Simulation summary

Compound, System, Theory, Remark, Result
"thermal ALD of CoSi2 on Si-terminated CoSi2(111) from Co(Me-amd)2, then SiH3N(CH3)2", "doses: 10 Pa for 2 s then 100 Pa for 10 s, with 5 s purges, Me-amd: N,N'-dimethylacetamidinate", a mean-field microkinetic model on optB88-vdW//rev-vdW-DF2 (worse than guessing on published processes), "this model missed its lab check; growth from the precursor alone may be false; the precursor already loosens a ligand as it lands; the model has no sink for the precursor's carbon, so any that stays limits growth; no sign that the precursor is stable; a dose's limit may be the assumed depth at some temperatures", highest temperature of the ALD window (scanned from 50 to 400 °C) 325 °C
polar dissociation of an isolated HC3N molecule to C2H⁺ and CN⁻ by electron impact, parent molecule: cyanoacetylene, ωB97M-V//ωB97X-D3(BJ), not checked against measurements, thermochemical threshold energy at 0 K 14.14 eV
"fluorinated α-Al2O3(0001), with 15.3 F per nm²", "reaction Al* + 3 F* + HBr(g) → Al vacancy + AlF2Br(g) + HF(g) at a top Al atom (originally bonded to 3 O and 3 F), 1.37 nm² cell", HSE06-D3(BJ)//r2SCAN+rVV10, r2SCAN+rVV10 missed its lab check on which materials etch, overall reaction energy per atom removed 4.74 eV
gas-phase silylation Cu(Me-amd) + SiH4 → Cu(SiH3) + HMe-amd, "HMe-amd: N,N'-dimethylacetamidine, Me-amd: N,N'-dimethylacetamidinate", transition-state theory with Eckart tunneling on PBE0-D3(BJ)//ωB97X-D3(BJ), "not checked against measurements; overstated, as the saddle lies below the reactants; the pair may be trapped as a complex", "log10 of the rate constant in cm³ molecule⁻¹ s⁻¹ (100 °C, high-pressure limit) -9.6; log10 of the rate constant in cm³ molecule⁻¹ s⁻¹ (200 °C, high-pressure limit) -10.2; log10 of the rate constant in cm³ molecule⁻¹ s⁻¹ (300 °C, high-pressure limit) -10.7; log10 of the rate constant in cm³ molecule⁻¹ s⁻¹ (400 °C, high-pressure limit) -11.1"
"SiCl4/wurtzite ZnO(10-10) adsorption system, fluorinated surface with 11.9 fluorine atoms/nm²", "adsorbed without dissociation, 0.75/nm²", HSE06-D3//r2SCAN+rVV10, "not checked against measurements; the surface is metastable, as it has a lower form; at best metastable, as a reacted form is lower in r2SCAN+rVV10", adsorption energy (negative if bound) -0.56 eV
the gas-phase dissociative electron attachment e⁻ + V(NMe2)3 → V(NMe2)2⁻ + NMe2, -, PBE0-D3(BJ)//ωB97X-D3(BJ), not checked against measurements; a ground state's spin is unsure, thermochemical threshold energy at 0 K 2.59 eV
Ge_Te in free-standing monolayer 2H-MoTe2, -, r2SCAN+rVV10, -, most stable charge with Fermi level in mid gap 0.00 e
pristine W(110), "Hf atom (in C10H9ClHf; bonded to 10 C and Cl, and to 3 W of the surface) of reacted HfCp2Cl2 (split into C10H9ClHf (on W), H (on W) and Cl (on W)), θ = 0.88 nm⁻²", PBEsol ΔSCF on r2SCAN+rVV10 geometries, "its lab check passed, but had no case like this; its calibration, in a metal, may not carry over; other products may be lower; less sure for a transition metal in a compound", "core-level Hf 4f7/2 binding energy (from the Fermi level, calibrated to one measured line) 15.31 eV"